| formula | system | method | remark | quadrupole coupling constant C_Q of ¹¹⁵In [MHz] |
|---|---|---|---|---|
| InGaZnO4 in a low-density amorphous state at 4.75 g/cm³ | In atom (bonded to 5 O; 2.86 Å from the defect) at an O vacancy (charge +2; the missing O was bonded to 1 In, 1 Ga and 2 Zn; nearest metals Zn at 2.0 Å, Ga at 2.1 Å, Zn at 2.1 Å, In at 2.9 Å and Zn at 3.1 Å) | LAK on r2SCAN geometries | such values missed their lab check, which had only other elements; a learned potential made the glass | -300 |